TiN (100), bare, MoO2Cl2 adsorbed on a full inhibitor layer of hexamethyldisilazane (bound by SiMe3(NHSiMe3) → Si2C6H18N* + ½ H2; 1.7 per nm²), less one molecule per cell,, 1.78 nm² cell | optB88-vdW//r2SCAN+rVV10 (remark: not checked against measurements; its electronic state is in doubt) | molecular adsorption energy, E(surface + molecule) − E(surface) − E(molecule): -4.58 eV
clean (110) facet of W, reaction Ru(acac)2(CO)2 → C12H13O6Ru* + H* (by C-H scission; Ru(acac)2(CO)2 = bis(acetylacetonato)dicarbonylruthenium), 1.48 nm² cell, gas at 10 Pa | transition-state theory on rev-vdW-DF2//r2SCAN+rVV10 (remark: this method missed its lab check on sticking probabilities; a lower path may exist; crowded by its periodic images; the adsorbed molecule has a nearly broken bond) | Arrhenius activation energy E_a with the adsorbed state as initial state, T = 250 °C: 1.52 eV | log10 of the forward rate constant from the adsorbed state (s⁻¹) at 250 °C: -1.2
amorphous InGaZnO_x (In/Ga/Zn molar ratio 3/1/2), In atom (bonded to 6 O; 3.87 Å from the defect) at interstitial H (charge -1; as H on metal; nearest metals Ga at 1.7 Å, In at 1.9 Å, Zn at 2.2 Å, Ga at 3.0 Å and In at 3.4 Å) | DFT (r2SCAN) (remark: not checked against measurements; a learned potential made the glass; the structure isn't a minimum in HSE06; usually not the lowest form at this charge; without the cell's charged background, about 0.2 eV higher per unit of positive charge; with the core hole its sign may differ) | ΔE_B(In 1s, initial state) with respect to the pristine-film In average: -0.07 eV | defect-induced initial-state shift in the In 1s binding energy of the same atom: 0.03 eV
adsorbed HBr on a-Si2N2O with coverages of 1.7 nm⁻² NH2, 3.4 nm⁻² OH and 3.4 nm⁻² NH, coverage 0.85 per nm², intact | r2SCAN+rVV10 (remark: one small patch, and a learned potential made the glass; the surface is metastable, as it has a lower form; at best metastable, as a reacted form is lower in r2SCAN+rVV10) | shortest H···O hydrogen-bond distance (adsorbate Br-H donor): 1.59 angstrom | maximum adsorption-induced Br–H bond length change: 0.077 angstrom
reaction RuO(OH)2(g) → RuO(OH)(g) + OH(g) | ωB97M-V//ωB97X-D3(BJ) (remark: not checked against measurements; a ground state's spin is unsure) | bond cleavage energy at 0 K: 3.27 eV
C (Fd-3m, #227), nitrogen-vacancy (NV) center (N(C)–V(C)), charge -1, spin 1, about C3v symmetry, nucleus: N with 3 C at 1.47 Å, part of the defect, 2.74 Å from the atom with the most spin | r2SCAN on HSE06 geometries (remark: in a test radical the isotropic part was over 25% off the all-electron value) | a_iso(¹⁴N): -2.46 MHz | ¹⁴N dipolar HFCC A_dip (A∥ = A_iso + 2A_dip): 0.12 MHz
fully strained (unrelaxed in-plane) epitaxial Ni layer on Au(100) | r2SCAN+rVV10 (remark: this method missed its lab check on wetting) | incremental formation energy per atom of layer 1 vs. unstrained bulk metal (negative values indicate wetting): 0.94 eV | energy change per atom on transferring metal from its unstrained bulk to monolayer 2: 0.06 eV | energy change per atom on transferring metal from its unstrained bulk to monolayer 3: 0.10 eV | γ(1 ML/substrate) − γ(bare substrate), with μ_metal = E_bulk: 1.79 J/m2 | binding energy per atom of the first monolayer relative to free atoms (positive = bound): 3.91 eV | first-monolayer subsurface energy relative to the surface overlayer, per atom (negative if burial is favoured): -0.74 eV
dissociation of adsorbed HfNI into adsorbed HfN and I on Hf/N-terminated HfN(100) | optB88-vdW//rev-vdW-DF2 (remark: the same calculation in rev-vdW-DF2 missed its lab check; the program warned about an electronic state; the saddle has no imaginary mode on a rigid slab; the saddle is mainly another motion than the bond's breaking) | activation energy from the adsorbed reactant: 0.44 eV
gas-phase abstraction reaction of MoOF4 with CH3 to give MoOF3 and CH3F | CCSD(T)//ωB97X-D3(BJ) (remark: the same calculation in ωB97M-V missed its lab check on transition metals' reaction enthalpies) | reaction enthalpy ΔH_r (298 K): -28.9 kJ/mol
O⁺ fragment ion production via e⁻ + SOCl2 → SCl2 + O⁺ + 2e⁻ in the gas phase | r2SCAN-D4//ωB97X-D3(BJ) (remark: not checked against measurements) | thermodynamic energy threshold E_thr at 0 K: 18.37 eV
aqueous half-reaction [Cu(NH3)2(H2O)4]²⁺ + e⁻ ⇌ [Cu(NH3)2]⁺ + 4 H2O | ωB97M-V/C-PCM//B3LYP-D4 with no outer waters and a literature proton hydration energy (remark: the same calculation in ωB97M-V/SMD missed its lab check) | E° vs SHE: 0.92 V
C54 TiSi2 (Fddd), interstitial O, in the lowest form on its migration path | DFT (PBEsol) (remark: a rival form or path lies close; not checked against measurements) | lowest principal elastic dipole moment (positive sign: defect expands the lattice): 0.6 eV | intermediate principal elastic dipole component (sign convention: positive = expansive): 9.5 eV | largest principal value of the elastic dipole tensor (positive for lattice expansion): 15.3 eV
surface reaction AlH(CH3)Cl_ads → AlH(CH3)_ads + Cl_ads on IrAl(110), Al/Ir termination | rev-vdW-DF2 (remark: this method missed its lab check) | E_TS relative to the gas-phase reactant: -2.81 eV
non-crystalline In-Zn oxide of metal composition In:Zn = 1:2, O atom (bonded to 2 In and 2 Zn; 2.86 Å from the defect) at an O vacancy holding two H (charge +2; as one H on metal and a hydroxyl; the missing O was bonded to 2 In and 2 Zn; nearest metals Zn at 2.0 Å, In at 2.1 Å, In at 2.6 Å, Zn at 3.0 Å and Zn at 3.0 Å) | DFT (r2SCAN) (remark: such values missed their lab check; a learned potential made the glass) | nuclear quadrupole coupling constant C_Q of ¹⁷O: 2.08 MHz | electric-field-gradient (EFG) asymmetry η: 0.05
wurtzite GaN (P63mc, #186), complex formed by a substitutional arsenic impurity at the nitrogen site and the hydrogen interstitial (As(N)–H(i)), charge -1, Cs symmetry, local vibrational mode: the highest of 3, mainly a stretch of Ga-H | HSE06 at r2SCAN's lattice | mode frequency (harmonic): 1863 cm-1
Ga2Li3 (R-3m, #166), r2SCAN structure | r2SCAN+SOC + Boltzmann transport with a constant mean free path (remark: the same calculation in r2SCAN missed its lab check) | Hall carrier concentration n_H at 295 K (from the magnitude of the mean R_H): 1.96 ×10²² cm⁻³ | μ_H(295 K) per nm of mean free path: 2.04 cm2/V·s
monoclinic HfO2, native oxygen interstitial (O(i)), charge +1, spin 1/2, about C1 symmetry, nucleus: O with 3 Hf at 2.07 to 2.13 Å and 1 O at 2.20 Å, 2.2 Å from the atom with the most spin | DD-PBE0 on HSE06 geometries | ¹⁷O hyperfine coupling (A_xx + A_yy + A_zz)/3: -32.8 MHz | anisotropic part b of the ¹⁷O hyperfine interaction (A∥ = a_iso + 2b): -34.2 MHz | eQV_zz/h at the ¹⁷O nucleus: -2.21 MHz | atomic spin population (Voronoi partitioning): 0.202 electrons
gaseous TaHF3, name: trifluorohydridotantalum | ωB97M-V without VV10//ωB97X-D3(BJ) | dipole moment μ: 0.74 D
β-Si3N4(0001) with 6.0 NH2 and 6.0 NH per nm², band of the bend of NH bonded to two Si (the lower in wavenumber of 2 such; one mode per cell) at the reacting site after the step N-H* + MoF6 → N-MoF5* + HF, 1.5 nm² cell | DFT (PBEsol) (remark: not checked against measurements; the product may have lower forms) | IR intensity per cell with the field normal to the surface: 0.0 km/mol
gaseous YCl2(NHMe)⁺, doublet, cation of: dichloro(methylamido)yttrium | ωB97X-D3(BJ) | Y–Cl interatomic distance (central atom to ligand): 2.374 angstrom | d(Y–N): 2.369 angstrom | angle subtended at Y by two Cl atoms: 119 degrees | smallest Cl–Y–N bond angle: 99 degrees | θ_max(Cl–Y–N): 100 degrees
hydroxylated (101) face of α-cristobalite SiO2 with 4.9 OH nm⁻² present as single silanols, band of the O-H stretch of OH bonded to Ru and Si (one mode per cell) at the reacting site after the step O-H* + Ru(EtCp)(dmpd) → O-Ru(EtCp)* + Hdmpd (dmpd = 2,4-dimethylpentadienyl), 1.6 nm² cell | rev-vdW-DF2 (remark: such values missed their lab check in r2SCAN+rVV10; the product may have lower forms) | harmonic normal-mode frequency: 3670 cm-1
the gas-phase dissociative ionization e⁻ + AsH(OH) → AsH + OH⁺ + 2 e⁻ | r2SCAN-D4//ωB97X-D3(BJ) (remark: not checked against measurements) | thermodynamic energy threshold E_thr at 0 K: 16.23 eV
non-crystalline In-Zn oxide of metal composition In:Zn = 1:5, O atom (bonded to 1 In and 3 Zn; 3.57 Å from the defect) at an O vacancy (charge 0; the missing O was bonded to 4 Zn; nearest metals Zn at 1.4 Å, Zn at 1.7 Å, Zn at 2.1 Å, Zn at 2.5 Å and Zn at 3.6 Å) | LAK on r2SCAN geometries (remark: such values missed their lab check; a learned potential made the glass) | nuclear quadrupole coupling constant C_Q of ¹⁷O: 2.54 MHz
unsupported 6-cation-layer ZrO2 (001) slab cleaved from the centrosymmetric orthorhombic Pbcn phase, indexed on a 5.0 × 5.6 × 5.2 Å cell, bare | one-shot HSE06 on r2SCAN+rVV10 orbitals and geometries (remark: not checked against measurements; the Pbcn crystal isn't quite a minimum; the film left that phase as it relaxed, and what it became depends on the search) | surface excess energy per unit area relative to the parent crystal, averaged over both sides: 1.520 J/m2 | energy measured from that of the bulk P21/c monoclinic structure: 555.1 meV per cation
one Ag atom on free-standing pristine monolayer InSe | r2SCAN+rVV10 (remark: this method missed its lab check; may not be converged) | E_sheet + E_free atom − E_sheet+atom at the most stable site: 0.87 eV | E_TS − E_free atom for penetration through the sheet: -0.11 eV | energy of the Ag atom at its global minimum site, bulk Ag as reference: 2.30 eV | transition-state energy of through-layer migration, bulk silver as reference: 3.05 eV
an isolated pair of neutral C and K atoms, lowest electronic state found, spin-unrestricted | scalar-relativistic r2SCAN | number of unpaired electrons (n_α − n_β) at r = 0.8 Å: 1 | number of unpaired electrons (n_α − n_β) at r = 0.9 Å: 1 | number of unpaired electrons (n_α − n_β) at r = 1 Å: 1 | number of unpaired electrons (n_α − n_β) at r = 1.1 Å: 1 | number of unpaired electrons (n_α − n_β) at r = 1.2 Å: 1 | number of unpaired electrons (n_α − n_β) at r = 1.3 Å: 1
amorphous Ta2O5 with 4.7 OH per nm², bis(ethylcyclopentadienyl)ruthenium adsorbed on a full inhibitor layer of aniline (bound by aniline + OH* → C6H6N* + H2O; 3.9 per nm²), less one molecule per cell,, 1.27 nm² cell | ωB97M-V//r2SCAN+rVV10 (remark: not checked against measurements; crowded by its periodic images; one patch of a glass that a learned potential made; the slab has a lower form) | molecular adsorption energy, E(surface + molecule) − E(surface) − E(molecule): -0.84 eV
NTa (Fm-3m, #225), in tension along [111], other stresses relaxed | DFT (r2SCAN) (remark: in r2SCAN the structure is unstable, or nearly so, even before it's strained) | E_strain at tensile strain ε = 60%: 2075.1 meV atom⁻¹
GaInO4Zn (P2/m, #10), complex formed by a substitutional silicon impurity at the gallium site and a vacancy on the zinc sublattice (Si(Ga)–V(Zn)), Ga and Zn ordered in rows, charge 0, spin 1/2, about C1 symmetry, nucleus: O with 3 In at 2.09 to 2.10 Å, 3.07 Å from the atom with the most spin | DD-PBE0 on HSE06 geometries (remark: this charge is never the stable one) | ¹⁷O hyperfine coupling (A_xx + A_yy + A_zz)/3: -8.11 MHz | anisotropic part b of the ¹⁷O hyperfine interaction (A∥ = a_iso + 2b): -5.23 MHz | eQV_zz/h at the ¹⁷O nucleus: 3.51 MHz | atomic spin population (Voronoi partitioning): 0.029 electrons
gaseous Zr(NEt2)2⁻, doublet, anion of: bis(diethylamido)zirconium | ωB97X-D3(BJ) | stockholder (Hirshfeld) charge on Zr: -0.17 e | Hirshfeld charge on each diethylamido ligand: -0.42 e | Hirshfeld atomic spin population of zirconium: 0.96 | Hirshfeld spin population on each diethylamido ligand: 0.02
shorted Hf0.5Zr0.5O2 FeCAP (Pca21 phase, (001) orientation) with RhAl(110) on both sides, 8 cation planes thick, ordered alloy, CsCl-type RhAl strained to fit the film, abrupt single-domain model, polarization counted from cubic fluorite, polarized from bottom to top, with one O vacancy in the outermost layer at the bottom interface, one per 79 Å², neutral cell, planes counted from the interface that the polarization points away from | r2SCAN+rVV10 (remark: not checked against measurements) | ΔE_band relative to E_F at cation plane no. 7 (defective − defect-free): -0.01 eV | ΔE_band relative to E_F at cation plane no. 8 (defective − defect-free): 0.00 eV
isolated Au⁰–Pb⁰ atom pair, lowest electronic state found, relative to the separate atoms | scalar-relativistic ωB97M-V (remark: not checked against measurements) | interatomic potential at 0.45 Å: 8369.7 eV | interatomic potential at 0.5 Å: 5837.7 eV | interatomic potential at 0.6 Å: 3090.1 eV | interatomic potential at 0.7 Å: 1757.8 eV | interatomic potential at 0.8 Å: 1041.0 eV | interatomic potential at 0.9 Å: 638.1 eV